Calculated properties

Crystal & Symmetry & Case & Theory & WF [eV] \\
\hline
CeCo2GeC & Cmcm & (112) surface & r2SCAN & 3.55 \\